Formula  Space group  System  Theory  Remark  Result
MgCd2Se3  Imm2  neutral V_Cd defect, 30 atoms per supercell  WC  doubtful: the moment doesn't fit the electron count, so bands are partly filled on this k-mesh  net μ_spin per cell 0.759 μB; maximum local spin moment 0.338 μB
ordered AlP0.125As0.625Sb0.25  Cm  neutral V_Sb defect (site 1 of 2), 48 atoms per supercell  MS0  -  net μ_spin per cell 1 μB; maximum local spin moment 0.086 μB
Al8PAs3Sb4  Pm  neutral Sb vacancy (site 4 of 4), 32-atom cell  PBEsol  doubtful  net μ_spin per cell 0.325 μB; maximum local spin moment 0.035 μB
SrS3  Aea2  Lu substituting for Sr, 25% Lu  PBEsol  doubtful: the moment doesn't fit the electron count, so bands are partly filled on this k-mesh  net μ_spin per cell 0.749 μB; maximum local spin moment 0.165 μB
NaGaTe2  I-42d  Ge_Ga defect, 1 out of 8  optB88-vdW  doubtful: the moment doesn't fit the electron count, so bands are partly filled on this k-mesh  net μ_spin per cell 0.746 μB; maximum local spin moment 0.093 μB
Sr2HgO2Br2  C2/m  neutral V_Sr defect, 28 atoms per supercell  r2SCAN  -  net μ_spin per cell 2 μB; maximum local spin moment 0.618 μB
tetradymite-type Sb2SeTe2  R-3m  Mn_Sb defect, 1 out of 14  rVV10  -  net μ_spin per cell 4 μB; maximum local spin moment 3.827 μB
NaCaYF6  P3  neutral V_F defect (next to 1 Ca, 8 F, 1 Na and 2 Y), 27 atoms per supercell  AM05  -  net μ_spin per cell 1 μB; maximum local spin moment 0.271 μB
SrIr2O6  P-31m  Pt substituting for Ir, 1 in 6  r2SCAN  doubtful: two programs disagree under PBEsol  net μ_spin per cell 3.007 μB
ordered Ga0.375Al0.625P0.875As0.125  R3m  neutral Ga_i defect, 48 atoms per supercell  r2SCAN+D4  doubtful  net μ_spin per cell 0.000 μB; maximum local spin moment 0.000 μB
Rb2KTlI4  P2/m  neutral Li_i defect, 32 atoms per supercell  r2SCAN+D3(BJ)  -  net μ_spin per cell 1 μB; maximum local spin moment 0.224 μB
K2RuF2Cl4  C2/m  neutral V_Ru defect, 36 atoms per supercell  r2SCAN+rVV10  -  net μ_spin per cell 6 μB; maximum local spin moment 1.615 μB